First-principles data

transition-state theory on HSE06-D3(BJ)//r²SCAN+rVV10 gives the reaction Mo(CO)6 → MoC6O6* (in which the surface's O-H bond parts) on monoclinic HfO2(-111) hydroxylated to 2.3 OH/nm² at terminal sites and 2.3 OH/nm² at bridging sites (1.31 nm² cell, gas at 10 Pa) (remark: r2SCAN+rVV10 missed its lab check on sticking probabilities; the product can fall back, so it assumes a further step that takes 1 s) a log10 of the net rate per site in s⁻¹ at 150 °C, for this reaction in the absence of competing ones of -1.9, a log10 of the net rate per site in s⁻¹ at 250 °C, for this reaction in the absence of competing ones of -4.5, a log10 of the net rate per site in s⁻¹ at 350 °C, for this reaction in the absence of competing ones of -6.2 and a log10 of the net rate per site in s⁻¹ at 450 °C, for this reaction in the absence of competing ones of -7.4. transition-state theory on r²SCAN+rVV10 predicts that the reaction O-H* + HfCl4 → O-HfCl3* + HCl at a full inhibitor layer of ethanol (bound by EtOH + OH* → C2H5O* + H2O; 3.4 per nm²) on a-MoO3 surface (4.1 OH nm⁻²) representing the native oxide of molybdenum (1.46 nm² cell, gas at 10 Pa) (remark: not checked against measurements; a structure isn't fully relaxed; from a constrained structure, not a true saddle; one patch of a glass that a learned potential made; the separated products may be too high; with estimated vibrations) has a log10 of the net rate per site in s⁻¹ at 150 °C, for this reaction in the absence of competing ones of -2.8, a log10 of the net rate per site in s⁻¹ at 250 °C, for this reaction in the absence of competing ones of 0.9 and a log10 of the net rate per site in s⁻¹ at 350 °C, for this reaction in the absence of competing ones of 3.1.